## amorphous HfO2 with 6.7 OH per nm², reaction O-H* + Hf(NMe2)4 → O-Hf(NMe2)3* + HNMe2 (Hf(NMe2)4 = tetrakis(dimethylamido)hafnium) at a full inhibitor layer of (diethylamino)trimethylsilane (bound by SiMe3(NEt2) + H* → SiC3H9* + C4H11N; 2.5 per nm²), 1.19 nm² cell, gas at 10 Pa
transition-state theory on rev-vdW-DF2//r²SCAN+rVV10 results
remark: not checked against measurements; a surface atom is drawn up, over an unknown barrier; one patch of a glass that a learned potential made; the top may be a constrained point on the way into the layer; with estimated vibrations
log k_b (base 10, backward reaction, s⁻¹) at 250 °C: 5.4

## an O vacancy holding two H in amorphous In-Ga oxide (In:Ga = 1:2)
r2SCAN results
remark: a learned potential made the glass; not checked against measurements
standard deviation over sites of the reaction energy per H for filling the vacancy from H2 gas, charge state 0 empty and 0 filled, Fermi level at the CBM: 0.13 eV
standard deviation over sites of the reaction energy per H for filling the vacancy from H2 gas, charge state +2 empty and 0 filled, Fermi level at the CBM: 0.50 eV